Calculations on a potassium-for-scandium substitution (KSc) in cubic scandium sesquioxide (at the 8a Wyckoff position with 6 O nearest neighbours, average distance 2.12 Å) with DD-RSH-CAM (remark: a charge may not be stable) yield a zero phonon line (electron capture at charge -1) of 5.10 eV, a relaxation energy (electron capture at charge -1) of 1.43 eV, a mean phonon energy (electron capture at charge -1) of 60 meV, a lower bound on the Huang Rhys factor (electron capture at charge -1) of 24.0, a classical barrier to nonradiative capture (electron capture at charge -1) of 2.35 eV and an emission peak if radiative (electron capture at charge -1) of 3.67 eV.

With HSE, we obtain for a barium-for-zirconium substitution (BaZr) in ZrSiO₄ (zirconium(IV) silicate) [#141] a zero phonon line (electron capture at charge -1) of 5.27 eV, a relaxation energy (electron capture at charge -1) of 0.74 eV, a mean phonon energy (electron capture at charge -1) of 84 meV, a lower bound on the Huang Rhys factor (electron capture at charge -1) of 8.8, a classical barrier to nonradiative capture (electron capture at charge -1) of 6.98 eV and an emission peak if radiative (electron capture at charge -1) of 4.54 eV.